First-principles data

Formula	System	Theory	Remark	Quadrupole coupling C_Q of ⁶⁷Zn [MHz]
amorphous phase of InGaZnO$_4$ (270 K/ps quench)	Zn atom (bonded to 4 O at 1.92 to 2.03 Å), defect-free, quenched sample 7	LAK on r2SCAN geometries	such values missed their lab check; a learned potential made the glass	-24.4